Simulation summary

Within r2SCAN, a Li-for-Ni substitution in CoNiZn$_{2}$ [Fm$\bar{3}$m] (1 of 8 replaced) is found to have an energy of substitution of 0.1 eV.
Sn4Se3SC4N4F4 [Pm] was studied in HSE06, where its theoretical energy band gap equals 3.3 eV.
Cd$_{3}$HgMgTe$_{5}$ [Cm] was studied in PET-OMat-S (machine-learned potential), where its E$_{form}$ equals -0.5 eV/atom.
Co$_{6}$Si$_{4}$Ti [P$\bar{6}$m2] was studied in r2SCAN, where its density of states within about 0.4 eV of the Fermi energy equals 0.689 states/eV per atom.
Within PBEsol, Fe2PdMn3Ni9 [Imm2] is found to have an average distance d$_{avg}$ from Pd to the 12 nearest atoms of 2.547 angstrom.
Ta3Mn [Pm-3n] was studied in BEEF-vdW, where its density of states within about 0.4 eV of the Fermi energy equals 1.084 states/eV per atom.
Within EAM (force field), Cu$_{2}$FeNiZr$_{8}$ [P422] is found to have a Hill-averaged shear modulus G$_{H}$ of 32.74 GPa, a Hill-averaged Young's modulus of 90.04 GPa, an ω$_{max}$(Γ) of the simulation cell of 264.9 1/cm, an E$_{mix}$ (ref. Zr$_{4}$CuNi and Zr$_{4}$CuFe, both I422) of 0.033 meV/atom, a Hill-averaged Poisson ratio of 0.375 and a longitudinal sound velocity v$_{l}$ (polycrystalline) of 4.686 km s⁻¹.
Within PBEsol, Au substituting for In in AgInTe2 [I-42d] (1 in 8) is found to have a theoretical occupied-unoccupied gap of 0.000 eV.
Within DD-RSH-CAM, a Re-for-Ca substitution in titanite-type CaGe$_{2}$O$_{5}$ [C2/c] (x_Re = 16.7%) (remark: doubtful: the result may have an error that comes from the set-up or the analysis) is found to have a highest spin magnetic moment among all atomic sites of 1.828 μB.
Within PBEsol+DMFT, Fe$_{2}$MoV(110) surface [P4/mmm] (7.7 Å slab) is found to have a largest persistent d-electron local moment in the paramagnet of 0.550 μB, a largest instantaneous d-electron local moment of 1.983 μB and a quasiparticle mass enhancement 1/Z of 1.548.
rock-salt YN [Fm-3m] was studied in HLE16, where its m$_{e}$* equals 0.28 m₀.
P substituting for Te (next to 3 Mn and 1 Pd) in MnPdTe2 [R3m] (1 in 14) was studied in HSEsol, where its net μ$_{spin}$ per cell equals 24.16 μB and its highest spin magnetic moment among all atomic sites equals 4.342 μB.
LaFe3B4O12 [R32] was studied in HSE06 (remark: not the ground state), where its theoretical widest band gap in the vicinity of the Fermi level equals 3.558 eV, its theoretical occupied-unoccupied gap equals 3.558 eV and its highest spin magnetic moment among all atomic sites equals 4.209 μB.
GaGe$_{2}$MgSr(100) surface [I$\bar{4}$m2] (4.3 Å slab) was studied in rev-vdW-DF2, where its density of states within about 0.2 eV of the Fermi energy equals 0.807 states/eV per atom.
Within PET-MAD-S 1.6 (machine-learned potential), Ca$_{6}$IrPd$_{3}$Sr$_{4}$ [P1] is found to have an E$_{form}$ of -0.4 eV/atom.
A neutral vacant Sc site (12-fold site) in OSc$_{4}$ [Pm$\bar{3}$m] (supercell size: 35 atoms, chemical potential limit: O-rich) was studied in PBEsol, where its defect formation enthalpy ΔH$_{f}$ equals -0.1 eV.